r²SCAN run on LiYAgP2 in Pmmm, uniaxial [010] strain of +1% finished: density of states N(E) averaged over approximately EF ± 0.2 eV = 0.323 states/eV per atom
rSCAN run on TaSiC2 in P3m1 finished: density of states N(E) averaged over approximately EF ± 0.2 eV = 0.176 states/eV per atom
GGA-PBEsol run on HgZnGaP2 in P2/m, on the lattice of HgZnGaAs2 finished: density of states N(E) averaged over approximately EF ± 0.2 eV = 0.395 states/eV per atom
LDA run on CdSn3S4 in P4mm (remark: doubtful) finished: density of states N(E) averaged over approximately EF ± 0.2 eV = 0.180 states/eV per atom
GGA-PBEsol run on LaScFe2O6 in R32 finished: density of states N(E) averaged over approximately EF ± 0.2 eV = 0.501 states/eV per atom, spin polarization near EF = -71.19 %, max. atomic spin moment ms = 2.546 Bohr magnetons
rSCAN run on Na2Mg5Sn3 in I4/mmm (remark: doubtful) finished: density of states N(E) averaged over approximately EF ± 0.2 eV = 0.289 states/eV per atom
GGA-PBEsol run on MgSnAs2 in R3m, uniaxial [0001] strain of -1.5% (remark: doubtful) finished: density of states N(E) averaged over approximately EF ± 0.2 eV = 0.068 states/eV per atom
GGA-PBEsol run on Sn3Si7 in I-4m2, uniaxial [001] strain of +1.5% finished: density of states N(E) averaged over approximately EF ± 0.2 eV = 0.168 states/eV per atom, energy relative to the unstrained structure = 1.427 meV/atom, σ (uniaxial, tension positive) = 1.206 GPa
GGA-PBE run on MnP-type PtGe, +3.6% shear, axes [001] and [100] finished: density of states N(E) averaged over approximately EF ± 0.2 eV = 0.257 states/eV per atom, energy relative to the unstrained structure = 5.205 meV/atom, tangential stress = 2.742 GPa
GGA-PBE run on WMoN2 in P6_3/mmc, uniaxial [1-100] strain of +3% finished: density of states N(E) averaged over approximately EF ± 0.2 eV = 0.365 states/eV per atom
GGA-PBE run on MoN in P6_3/mmc, +3% isotropic strain within the (0001) plane finished: density of states N(E) averaged over approximately EF ± 0.2 eV = 0.432 states/eV per atom, energy relative to the unstrained structure = 35.39 meV/atom, mean in-plane stress σ∥ (positive = tensile) = 18.00 GPa
PW91 run on CsCl-type InSb in Pm-3m finished: density of states N(E) averaged over approximately EF ± 0.2 eV = 0.579 states/eV per atom
GGA-PBE run on LiPtCd2 in Fm-3m finished: density of states N(E) averaged over approximately EF ± 0.2 eV = 0.332 states/eV per atom, Fermi velocity averaged over the Fermi surface = 10.13 10⁵ m/s
r²SCAN run on PtCoOSe in R3m, uniaxial [1-100] strain of +0.75% (remark: doubtful) finished: density of states N(E) averaged over approximately EF ± 0.2 eV = 0.292 states/eV per atom
r²SCAN run on W in Im-3m finished: density of states N(E) averaged over approximately EF ± 0.2 eV = 0.385 states/eV per atom, Fermi velocity averaged over the Fermi surface = 8.420 10⁵ m/s, isotropic shear modulus μ (Hill approximation) = 159.2 GPa, VRH Young's modulus = 408.2 GPa, C11 = 543.1 GPa, C12 = 196.8 GPa; vs expt.: shear modulus 152 GPa (single crystal, same in all crystal directions), Young's modulus 411 GPa (isotropic), C11 501 GPa (cubic, single crystal, 293 K), C12 198 GPa (cubic, single crystal, 293 K)
AM05 run on Ti2HfCN2 in I4/mmm finished: density of states N(E) averaged over approximately EF ± 0.2 eV = 0.361 states/eV per atom
GGA-PBEsol run on Ni2GeSi in Pmn2_1, -1% isotropic strain within the (010) plane finished: density of states N(E) averaged over approximately EF ± 0.2 eV = 0.258 states/eV per atom, energy relative to the unstrained structure = 2.147 meV/atom, mean in-plane stress σ∥ (positive = tensile) = -2.506 GPa
LDA run on IrPt in R-3m finished: density of states N(E) averaged over approximately EF ± 0.2 eV = 1.266 states/eV per atom, Fermi velocity averaged over the Fermi surface = 5.028 10⁵ m/s
GFN1-xTB (tight binding) run on 1T-TiSe2, P = 3 GPa (remark: doubtful: it relaxed to a cell whose proportions differ from the given one's by over 8%) finished: density of states N(E) averaged over approximately EF ± 0.2 eV = 2.155 states/eV per atom, Fermi velocity averaged over the Fermi surface = 0.561 10⁵ m/s
GGA-PBE run on RuCo7 in Amm2, uniaxial [010] strain of -1% finished: density of states N(E) averaged over approximately EF ± 0.2 eV = 1.100 states/eV per atom, spin polarization near EF = -27.89 %, max. atomic spin moment ms = 1.657 Bohr magnetons, energy relative to the unstrained structure = 1.306 meV/atom, σ (uniaxial, tension positive) = -3.396 GPa
GGA-PBE run on WC-type NbN in P-6m2, +1% uniaxial strain along [0001], other dimensions held finished: density of states N(E) averaged over approximately EF ± 0.2 eV = 0.107 states/eV per atom, energy relative to the unstrained structure = 2.416 meV/atom, σ (uniaxial, tension positive) = 7.251 GPa
GGA-PBEsol run on Ni2PtPd in C2/m, -1% isotropic strain within the (001) plane finished: density of states N(E) averaged over approximately EF ± 0.2 eV = 1.485 states/eV per atom, Fermi velocity averaged over the Fermi surface = 2.603 10⁵ m/s, spin polarization near EF = -66.84 %, max. atomic spin moment ms = 0.774 Bohr magnetons, energy relative to the unstrained structure = 2.818 meV/atom, mean in-plane stress σ∥ (positive = tensile) = -3.477 GPa
r²SCAN+rVV10 run on HfSeTe in P-6m2, -1% isotropic strain within the (0001) plane (remark: doubtful) finished: density of states N(E) averaged over approximately EF ± 0.2 eV = 0.250 states/eV per atom
GGA-PBEsol run on Hf4Al2CN in P-3m1 finished: density of states N(E) averaged over approximately EF ± 0.2 eV = 0.332 states/eV per atom
LAK run on IrO2 in P4_2/mnm finished: density of states N(E) averaged over approximately EF ± 0.2 eV = 0.519 states/eV per atom
LAK run on A15 V3Pt in Pm-3n, +3% uniaxial strain along [001] finished: density of states N(E) averaged over approximately EF ± 0.2 eV = 1.208 states/eV per atom
LDA run on SnZrTaSe6, atomically thin sheet finished: density of states N(E) averaged over approximately EF ± 0.2 eV = 0.259 states/eV per atom
LDA run on Sr2TiMnO6 in P4/mmm, lattice fixed to that of Ca2TiMnO6 (remark: doubtful) finished: density of states N(E) averaged over approximately EF ± 0.2 eV = 0.113 states/eV per atom, spin polarization near EF = 78.86 %
GGA-PBEsol run on Pt2Fe3 in I4/mmm finished: density of states N(E) averaged over approximately EF ± 0.2 eV = 0.845 states/eV per atom, spin polarization near EF = -38.09 %, max. atomic spin moment ms = 2.814 Bohr magnetons
PBE+D3(BJ) run on GaAlNSb in Pmm2 finished: density of states N(E) averaged over approximately EF ± 0.2 eV = 0.306 states/eV per atom, Fermi velocity averaged over the Fermi surface = 7.699 10⁵ m/s
AM05 run on orthorhombic NiGe in Pnma, +1.6% isotropic strain within the (001) plane finished: density of states N(E) averaged over approximately EF ± 0.2 eV = 0.287 states/eV per atom
GGA-PBE run on Ti2MnOs in Fm-3m, P = 4.5 GPa finished: density of states N(E) averaged over approximately EF ± 0.2 eV = 0.647 states/eV per atom, Fermi velocity averaged over the Fermi surface = 4.385 10⁵ m/s, spin polarization near EF = -27.20 %, max. atomic spin moment ms = 0.662 Bohr magnetons